With r²SCAN, we obtain for nickel diantimonide (NiSb<sub>2</sub>) (Pnnm) a ρ of 7.92 g/cm3, an energy above the convex hull of competing phases of -22 meV atom⁻¹, an E<sub>coh</sub> of 3.44 eV per atom and a DOS(E<sub>F</sub>) of 0.42 per eV per atom. Experiment gives NiSb2 (Pnnm) a density of 8 g/cm³ (nisbite, calculated from X-ray cell). Calculations on OsUTe (F-43m) with r2SCAN+rVV10 yield a ρ of 13.19 g/cm3, an energy above the convex hull of competing phases of 539 meV atom⁻¹, an E<sub>coh</sub> of 5.85 eV per atom and a DOS(E<sub>F</sub>) of 0.14 per eV per atom. Calculations on DySBr (Pmmn) with r2SCAN+rVV10 yield a ρ of 5.26 g/cm3 and an energy above the convex hull of competing phases of -2 meV atom⁻¹. In the lab, it shows a density of 5.24 g/cm³ (FeOCl type, X-ray density). Calculations on Bi<sub>4</sub>Pd (P4/mmm) with r2SCAN+rVV10 yield a ρ of 11.03 g/cm3, an energy above the convex hull of competing phases of 57 meV atom⁻¹, an E<sub>coh</sub> of 3.00 eV per atom and a DOS(E<sub>F</sub>) of 0.37 per eV per atom.